Q: What does LAK on r2SCAN geometries give for an O atom (bonded to 2 Ga and 1 Zn; 3.76 Å from the defect) at interstitial H (charge -1; as a hydroxyl; nearest metals Zn at 2.4 Å, Ga at 2.4 Å, Ga at 2.4 Å, Zn at 2.5 Å and Ga at 2.6 Å) in non-crystalline Ga-Zn oxide of metal composition Ga:Zn = 2:1 (remark: such values missed their lab check; a learned potential made the glass; metals trap two of the electrons; includes a lasting rearrangement of the glass)?
A: The quadrupole coupling C_Q of ¹⁷O is 4.70 MHz.

Q: What does r²SCAN give for an O atom (bonded to 2 In and 1 Ga; to 2 In, 1 Ga and 1 Zn without the defect; 3.03 Å from the defect) at interstitial H (charge -1; as H on metal; nearest metals Zn at 1.6 Å, Zn at 1.7 Å, Ga at 2.5 Å, Zn at 2.5 Å and Ga at 3.0 Å) in non-crystalline In–Ga–Zn oxide with [In]:[Ga]:[Zn] = 2:1:3 (remark: such values missed their lab check; a learned potential made the glass; usually not the lowest form at this charge; the sign means little, as η is near 1)?
A: The quadrupole coupling C_Q of ¹⁷O is -4.16 MHz and the field-gradient asymmetry η is 0.98.

Task: estimate the LAK on r2SCAN geometries result for an O atom (bonded to 3 In and 1 Ga at 1.82 to 2.56 Å) in amorphous In-Ga oxide (In:Ga = 2:1) (defect-free, quenched sample 5) (remark: such values missed their lab check; a learned potential made the glass).
Answer: quadrupole coupling C_Q of ¹⁷O 3.39 MHz

Task: estimate the r2SCAN with semicore states result for an O atom (bonded to 1 Ga and 3 Zn at 1.82 to 2.07 Å) in non-crystalline In–Ga–Zn oxide with [In]:[Ga]:[Zn] = 1:3:6 (quenched structure 6, no defects) (remark: such values missed their lab check; a learned potential made the glass; the sign means little, as η is near 1).
Answer: quadrupole coupling C_Q of ¹⁷O -2.06 MHz

Q: What does HSE06 on r2SCAN geometries give for an O atom (bonded to 3 Ga; 2.36 Å from the defect) at an O vacancy (charge +2; the missing O was bonded to 3 Ga and 1 Zn; nearest metals Zn at 2.3 Å, Ga at 2.4 Å, Ga at 2.5 Å, Ga at 2.6 Å and Ga at 3.2 Å) in amorphous Ga-Zn oxide (Ga:Zn = 5:1) (remark: such values missed their lab check; a learned potential made the glass; includes a lasting rearrangement of the glass)?
A: The quadrupole coupling C_Q of ¹⁷O is 5.02 MHz.

Task: estimate the HSE06 on r2SCAN geometries result for an O atom (bonded to 2 In and 1 Ga; 2.54 Å from the defect) at an O vacancy (charge +2; the missing O was bonded to 1 In and 2 Ga; nearest metals In at 2.4 Å, Ga at 2.4 Å, Zn at 2.7 Å, Zn at 2.8 Å and Zn at 3.0 Å) in amorphous In-Ga-Zn oxide (In:Ga:Zn = 1:2:1) (remark: such values missed their lab check; a learned potential made the glass).
Answer: quadrupole coupling C_Q of ¹⁷O 6.15 MHz

Task: estimate the LAK on r2SCAN geometries result for an O atom (of a hydroxyl; neighbours Zn at 1.98 Å (which has 4 O), Zn at 2.01 Å (5 O), Zn at 2.14 Å (5 O); H at 0.968 Å; 0.97 Å from the defect) at interstitial H (charge -1; as a hydroxyl; nearest metals Zn at 2.2 Å, Zn at 2.3 Å, Zn at 2.4 Å, Zn at 2.4 Å and Zn at 2.5 Å) in non-crystalline In-Zn oxide of metal composition In:Zn = 1:5 (remark: such values missed their lab check; a learned potential made the glass; metals trap two of the electrons, and in HSE06 such forms are almost never as stable as charge +1; includes a lasting rearrangement of the glass).
Answer: quadrupole coupling C_Q of ¹⁷O -6.48 MHz and field-gradient asymmetry η 0.04

Task: estimate the r2SCAN with semicore states result for an O atom (bonded to 1 Ga and 2 Zn at 1.80 to 1.95 Å) in non-crystalline In–Ga–Zn oxide with [In]:[Ga]:[Zn] = 2:1:2 (quenched structure 6, no defects) (remark: such values missed their lab check; a learned potential made the glass; the sign means little, as η is near 1).
Answer: quadrupole coupling C_Q of ¹⁷O 3.69 MHz

Task: estimate the LAK on r2SCAN geometries result for an O atom (bonded to 3 Ga; 2.50 Å from the defect) at interstitial H (charge -1; as H on metal; nearest metals Zn at 1.6 Å, Ga at 1.8 Å, Ga at 2.4 Å, Ga at 2.8 Å and Ga at 2.9 Å) in non-crystalline In–Ga–Zn oxide with [In]:[Ga]:[Zn] = 1:4:1 (remark: such values missed their lab check; a learned potential made the glass; usually not the lowest form at this charge; includes a lasting rearrangement of the glass).
Answer: quadrupole coupling C_Q of ¹⁷O 4.72 MHz

Task: estimate the LAK on r2SCAN geometries result for an O atom (bonded to 3 In and 1 Zn at 2.04 to 2.24 Å) in non-crystalline In-Zn oxide of metal composition In:Zn = 2:1 (quenched structure 8, no defects) (remark: such values missed their lab check; a learned potential made the glass).
Answer: quadrupole coupling C_Q of ¹⁷O 1.27 MHz

Task: estimate the LAK on r2SCAN geometries result for an O atom (bonded to 4 Zn; 2.61 Å from the defect) at an O vacancy with one H 2.3 Å away (charge +1; as H on metal; the missing O was bonded to 1 In, 1 Ga and 2 Zn; the metals nearest to the vacant site are Ga at 2.0 Å, Zn at 2.2 Å, Zn at 2.4 Å, In at 3.0 Å and Ga at 3.1 Å) in InGaZnO$_4$ with an amorphous structure (remark: such values missed their lab check; a learned potential made the glass; the sign means little, as η is near 1).
Answer: quadrupole coupling C_Q of ¹⁷O 1.48 MHz

Task: estimate the HSE06 on r2SCAN geometries result for an O atom (bonded to 4 In; 3.51 Å from the defect) at an O vacancy (charge +2; the missing O was bonded to 4 In; nearest metals In at 2.5 Å, In at 2.6 Å, In at 2.7 Å, In at 2.8 Å and Ga at 2.9 Å) in non-crystalline In-Ga oxide of metal composition In:Ga = 3:1 (remark: such values missed their lab check; a learned potential made the glass; the sign means little, as η is near 1).
Answer: quadrupole coupling C_Q of ¹⁷O -3.52 MHz

Q: What does HSE06 on r2SCAN geometries give for an O atom (bonded to 2 Ga and 1 Zn; 3.47 Å from the defect) at interstitial H (charge -1; as a hydroxyl; nearest metals Ga at 2.4 Å, Zn at 2.4 Å, In at 2.7 Å, Ga at 3.0 Å and Ga at 3.0 Å) in non-crystalline In–Ga–Zn oxide with [In]:[Ga]:[Zn] = 1:3:2 (remark: such values missed their lab check; a learned potential made the glass; metals trap two of the electrons, and in HSE06 such forms are almost never as stable as charge +1)?
A: The quadrupole coupling C_Q of ¹⁷O is 6.21 MHz.

Q: What does r2SCAN with semicore states give for an O atom (bonded to 2 In and 1 Zn at 1.93 to 2.08 Å) in amorphous In-Ga-Zn oxide (In:Ga:Zn = 3:1:1) (defect-free, quenched sample 7) (remark: such values missed their lab check; a learned potential made the glass)?
A: The quadrupole coupling C_Q of ¹⁷O is 4.69 MHz.

Task: estimate the HSE06 on r2SCAN geometries result for an O atom (bonded to 1 In, 1 Ga and 2 Zn; 2.87 Å from the defect) at interstitial H (charge -1; as H on metal; nearest metals In at 1.9 Å, In at 2.1 Å, Zn at 2.7 Å, Zn at 2.9 Å and In at 3.1 Å) in non-crystalline In–Ga–Zn oxide with [In]:[Ga]:[Zn] = 5:1:6 (remark: such values missed their lab check; a learned potential made the glass; usually not the lowest form at this charge).
Answer: quadrupole coupling C_Q of ¹⁷O -2.16 MHz

Task: estimate the r2SCAN with semicore states result for an O atom (bonded to 3 In and 1 Zn at 2.02 to 2.28 Å) in non-crystalline In–Ga–Zn oxide with [In]:[Ga]:[Zn] = 4:1:1 (quenched structure 6, no defects) (remark: such values missed their lab check; a learned potential made the glass).
Answer: quadrupole coupling C_Q of ¹⁷O 2.75 MHz

Q: What does LAK on r2SCAN geometries give for an O atom (bonded to 2 In, 1 Ga and 1 Zn at 1.87 to 2.30 Å) in amorphous In-Ga-Zn oxide (In:Ga:Zn = 2:3:1) (defect-free, quenched sample 5) (remark: such values missed their lab check; a learned potential made the glass)?
A: The quadrupole coupling C_Q of ¹⁷O is -2.04 MHz.

Task: estimate the r²SCAN result for an O atom (bonded to 3 Ga; 2.84 Å from the defect) at an O vacancy holding one H (charge -1; as H on metal; the missing O was bonded to 1 Ga and 3 Zn; nearest metals Ga at 1.8 Å, Zn at 2.6 Å, Zn at 2.6 Å, Zn at 2.7 Å and Ga at 2.8 Å) in amorphous Ga-Zn oxide (Ga:Zn = 1:1) (remark: such values missed their lab check; a learned potential made the glass; metals trap two of the electrons; includes a lasting rearrangement of the glass).
Answer: quadrupole coupling C_Q of ¹⁷O 6.00 MHz and field-gradient asymmetry η 0.27

Q: What does r2SCAN with semicore states give for an O atom (bonded to 2 In and 1 Ga at 1.88 to 2.25 Å) in amorphous In-Ga-Zn oxide (In:Ga:Zn = 10:1:1) (defect-free, quenched sample 6) (remark: such values missed their lab check; a learned potential made the glass)?
A: The quadrupole coupling C_Q of ¹⁷O is 4.54 MHz.

Q: What does LAK on r2SCAN geometries give for an O atom (bonded to 1 In and 4 Zn; 3.00 Å from the defect) at interstitial H (charge -1; as H on metal; nearest metals Zn at 1.9 Å, In at 1.9 Å, Zn at 1.9 Å, Zn at 3.2 Å and Zn at 3.2 Å) in non-crystalline In-Zn oxide of metal composition In:Zn = 1:2 (remark: such values missed their lab check; a learned potential made the glass; usually not the lowest form at this charge; includes a lasting rearrangement of the glass)?
A: The quadrupole coupling C_Q of ¹⁷O is -1.43 MHz.

Q: What does LAK on r2SCAN geometries give for an O atom (bonded to 3 Ga; 3.01 Å from the defect) at an O vacancy (charge 0; the missing O was bonded to 3 Ga; nearest metals Ga at 1.4 Å, Ga at 1.5 Å, Ga at 2.8 Å, Ga at 3.2 Å and Ga at 3.3 Å) in Ga$_2$O$_3$ with an amorphous structure (remark: such values missed their lab check; a learned potential made the glass)?
A: The quadrupole coupling C_Q of ¹⁷O is 4.24 MHz.

Task: estimate the r²SCAN result for an O atom (bonded to 1 In and 2 Ga; to 2 In and 2 Ga without the defect; 2.29 Å from the defect) at an O vacancy (charge 0; the missing O was bonded to 1 In and 2 Ga; nearest metals Ga at 1.5 Å, In at 1.9 Å, Ga at 2.2 Å, Ga at 3.4 Å and Ga at 3.5 Å) in non-crystalline In–Ga–Zn oxide with [In]:[Ga]:[Zn] = 3:2:1 (remark: such values missed their lab check; a learned potential made the glass).
Answer: quadrupole coupling C_Q of ¹⁷O 5.57 MHz and field-gradient asymmetry η 0.16

Q: What does r²SCAN give for an O atom (bonded to 1 In and 2 Ga; 2.63 Å from the defect) at interstitial H (charge +1; as a hydroxyl; nearest metals Ga at 2.3 Å, Ga at 2.5 Å, Ga at 2.7 Å, In at 2.9 Å and In at 3.1 Å) in non-crystalline In-Ga oxide of metal composition In:Ga = 1:5 (remark: such values missed their lab check; a learned potential made the glass; the sign means little, as η is near 1)?
A: The quadrupole coupling C_Q of ¹⁷O is 4.04 MHz and the field-gradient asymmetry η is 0.99.

Q: What does LAK on r2SCAN geometries give for an O atom (bonded to 3 In and 1 Ga; to 2 In and 1 Ga without the defect; 2.74 Å from the defect) at interstitial H (charge -1; as H on metal; nearest metals Ga at 1.5 Å, Ga at 1.7 Å, Ga at 2.9 Å, In at 3.0 Å and In at 3.3 Å) in non-crystalline In-Ga oxide of metal composition In:Ga = 1:1 (remark: such values missed their lab check; a learned potential made the glass; usually not the lowest form at this charge)?
A: The quadrupole coupling C_Q of ¹⁷O is 2.08 MHz.

Q: What does r²SCAN give for an O atom (bonded to 1 Ga and 2 Zn; 2.96 Å from the defect) at an O vacancy (charge 0; the missing O was bonded to 1 Ga and 3 Zn; nearest metals Zn at 1.7 Å, Zn at 1.8 Å, Zn at 1.9 Å, Ga at 3.0 Å and Zn at 3.2 Å) in amorphous Ga-Zn oxide (Ga:Zn = 1:2) (remark: such values missed their lab check; a learned potential made the glass; includes a lasting rearrangement of the glass)?
A: The quadrupole coupling C_Q of ¹⁷O is 5.03 MHz and the field-gradient asymmetry η is 0.35.

Q: What does r²SCAN give for an O atom (bonded to 3 In and 1 Zn; 3.59 Å from the defect) at interstitial H (charge -1; as a hydroxyl; nearest metals In at 2.5 Å, In at 2.5 Å, Zn at 2.5 Å, In at 2.6 Å and In at 2.7 Å) in amorphous In-Ga-Zn oxide (In:Ga:Zn = 5:1:3) (remark: such values missed their lab check; a learned potential made the glass; it may ionize in a larger cell; metals trap two of the electrons, and in HSE06 such forms are almost never as stable as charge +1; includes a lasting rearrangement of the glass)?
A: The quadrupole coupling C_Q of ¹⁷O is -2.47 MHz and the field-gradient asymmetry η is 0.14.

Q: What does r²SCAN give for an O atom (neighbours Ga at 1.91 Å (which has 4 O), Ga at 1.95 Å (4 O), In at 2.15 Å (5 O); 1.7 Å from the defect) at an O vacancy (charge +2; the missing O was bonded to 1 In and 2 Ga; nearest metals Ga at 1.8 Å, In at 2.1 Å, Ga at 2.6 Å, Ga at 3.2 Å and In at 3.3 Å) in non-crystalline In-Ga oxide of metal composition In:Ga = 1:2 (remark: such values missed their lab check; a learned potential made the glass; includes a lasting rearrangement of the glass)?
A: The quadrupole coupling C_Q of ¹⁷O is 6.09 MHz and the field-gradient asymmetry η is 0.60.

Task: estimate the LAK on r2SCAN geometries result for an O atom (bonded to 4 In at 2.14 to 2.58 Å) in non-crystalline In–Ga–Zn oxide with [In]:[Ga]:[Zn] = 2:1:1 (quenched structure 8, no defects) (remark: such values missed their lab check; a learned potential made the glass).
Answer: quadrupole coupling C_Q of ¹⁷O 1.85 MHz

Task: estimate the r²SCAN result for an O atom (bonded to 1 Ga and 3 Zn; 3.18 Å from the defect) at interstitial H (charge -1; as H on metal; nearest metals Zn at 1.6 Å, Zn at 1.7 Å, Ga at 3.3 Å, Zn at 3.4 Å and Zn at 3.5 Å) in non-crystalline Ga-Zn oxide of metal composition Ga:Zn = 1:5 (remark: such values missed their lab check; a learned potential made the glass; usually not the lowest form at this charge; includes a lasting rearrangement of the glass).
Answer: quadrupole coupling C_Q of ¹⁷O 3.15 MHz and field-gradient asymmetry η 0.86

Task: estimate the LAK on r2SCAN geometries result for an O atom (bonded to 3 In; 3.53 Å from the defect) at interstitial H (charge +1; as a hydroxyl; nearest metals Zn at 2.5 Å, In at 2.6 Å, In at 2.7 Å, In at 2.9 Å and In at 3.1 Å) in non-crystalline In-Zn oxide of metal composition In:Zn = 5:1 (remark: such values missed their lab check; a learned potential made the glass).
Answer: quadrupole coupling C_Q of ¹⁷O 2.92 MHz

Q: What does LAK on r2SCAN geometries give for an O atom (bonded to 4 Zn at 1.92 to 2.06 Å) in non-crystalline In–Ga–Zn oxide with [In]:[Ga]:[Zn] = 1:1:2 (quenched structure 8, no defects) (remark: such values missed their lab check; a learned potential made the glass)?
A: The quadrupole coupling C_Q of ¹⁷O is -2.46 MHz.